{"compound": "ZrIrSi", "space_group": "Pnma", "system": "(100) surface", "method": "DFT (PBEsol)", "surface energy [J/m2]": 2.56}
{"compound": "Ti2ZnSb3", "space_group": "C2/m", "method": "r2SCAN meta-GGA", "shear modulus [GPa]": 44, "Young's modulus [GPa]": 113}
{"compound": "Pt5Al2Ge", "space_group": "Pbam, orthorhombic", "method": "r2SCAN meta-GGA", "shear modulus [GPa]": 38, "Young's modulus [GPa]": 107}
{"compound": "Co4(HPO2Cl)(H2PO2)3Cl4·4H2O", "space_group": "P1, triclinic", "method": "r2SCAN+U+rVV10", "shear modulus [GPa]": 9, "Young's modulus [GPa]": 22}
{"compound": "Co2Pd2Pt", "space_group": "I4/mmm", "method": "r2SCAN meta-GGA", "shear modulus [GPa]": 81, "Young's modulus [GPa]": 215}
{"compound": "SrAgScTeO6", "space_group": "P2_1, monoclinic", "method": "r2SCAN meta-GGA", "net moment [μB/atom]": 0.00}
{"compound": "ZrRhIr2Au2", "space_group": "C2/m", "method": "r2SCAN meta-GGA", "net moment [μB/atom]": 0.00}
{"compound": "SrCa3Ga4Al2O12(O2)", "space_group": "Cm, monoclinic", "method": "HSE06 hybrid DFT", "volume [Å³/atom]": 15.6}
{"compound": "Mg2SnSiAs4", "space_group": "I-4, tetragonal", "method": "DD-r2SCANH with spin-orbit coupling", "theoretical band gap [eV]": 2.04}
{"compound": "La23MoO24(O2)12", "space_group": "Pm", "method": "r2SCAN meta-GGA", "largest atomic moment [μB]": 1.66, "magnetisation [T]": 0.03}
{"compound": "B2AsP (001)", "space_group": "P-4m2, tetragonal", "method": "r2SCAN+rVV10", "remark": "may be polar", "surface energy [J/m2]": 2.09}
{"compound": "In", "space_group": "I4/mmm", "method": "r2SCAN meta-GGA", "density [g/cm³]": 7.23, "energy above competing phases [meV/atom]": -2, "states at Fermi level [per eV per atom]": 0.41, "measured": "density 7.31 g/cm³ (face-centred tetragonal, 293 K)"}